First-principles data

compound & symmetry & system & method & remark & result \\
\hline
addition channel of the gas-phase OsO$_4$ + HBr reaction leading to OsO$_3$(OH)Br & - & - & r2SCAN-D4//ωB97X-D3(BJ) & not checked against measurements & reaction enthalpy at 298 K 40.3 kJ/mol \\
pristine Re(0001) & - & ordered monolayer of the thiol C18H38S (R-SH → RS* + ½ H2, R = octadecyl), 4.36 molecules per nm², 2 per cell & r2SCAN+rVV10 on rev-vdW-DF2 geometries & not checked against measurements & reaction energy per molecule (from the uncoated surface and the gas, negative if favourable) -3.77 eV; work function of the uncoated surface 5.17 eV \\
zb-AlN:Ga,Y with Ga on 8.33% and Y on 8.33% of cation sites & - & stress-free, one quasi-random Al40Ga4Y4N48 cell & r2SCAN+rVV10 & - & effective coordination number of Al 4.0; mean bond length of Al 1.900 Å; effective coordination number of Y 4.0; mean bond length of Y 2.183 Å; effective coordination number of Ga 4.0; mean bond length of Ga 1.960 Å \\
monoclinic HfO$_2$ & P2$_1$/c & Sn–Zr defect pair (Sn$_{Hf}$–Zr$_{Hf}$), charge -1, spin 1/2, about C1 symmetry, nucleus: O with 3 Hf at 2.12 to 2.19 Å and 1 Sn at 2.31 Å, 2.31 Å from the atom with the most spin & PBEsol on HSE06 geometries & this charge is never the stable one & isotropic ¹⁷O hyperfine coupling a -86.6 MHz; axial ¹⁷O hyperfine coupling b (A∥ = a + 2b) -11.0 MHz; quadrupole coupling eQVzz/h of ¹⁷O -1.02 MHz; net spin on the atom (in its Voronoi cell) 0.089 electrons \\